First-principles data

| compound | symmetry | theory | I–O nearest-neighbor distance [angstrom] | Mn–O nearest-neighbor distance [angstrom] | Rb–O nearest-neighbor distance [angstrom] |
|---|---|---|---|---|---|
| RbMnIO₆ | P312 | r2SCAN meta-GGA | 1.89 | 1.90 | 2.88 |